First-principles data

With HSE06, we obtain for AuAsTe (Ima2) a theoretical energy band gap of 0.0 eV. With r²SCAN+U, we obtain for CuCrF₅ (C2/m) a theoretical energy band gap of 1.7 eV.